Crystal; Symmetry; System; Theory; Remark; Result
SrAu5Zn; I-4m2; -; r2SCAN-L; doubtful: it includes the strain energy of another functional's geometry; ΔE_f -0.42 eV per atom
Cu3PSe4; Pmn21; B substituting for Cu (site 2 of 2), 16.7% B; HSE; -; theoretical electronic gap between occupied and empty levels 0.808 eV
WAl; -; (001)-oriented film, about 11 Å thick; DFT-LDA; -; theoretical VBM–CBM gap 0.00 eV
tetragonal TiAuAl₂; P4/mmm; neutral vacancy on the Ti sublattice, 32-atom cell, from the pure elements; optB88-vdW; doubtful: it includes the strain energy of another functional's geometry; defect formation energy 1.53 eV
IrNi7; Fm-3m; In substituting for Ir, 1 in 4; GGA-PBEsol; doubtful; total spin magnetic moment of the cell 18.56 Bohr magnetons
Sc6TaO12; R-3; (10-11) surface, 11.8 Å film; GGA-PBEsol; -; N(E) within ~0.2 eV of E_F 0.497 states/eV per atom
KSnH; P-1; In substituting for Sn, 1 in 12; GGA-PBEsol; doubtful; "total spin magnetic moment of the cell 0.500 Bohr magnetons; max. atomic spin moment m_s 0.010 Bohr magnetons"
rhombohedral HfTa₂WC₄; R3m; -; AM05; doubtful: it includes the strain energy of another functional's geometry; ΔE_f -0.56 eV per atom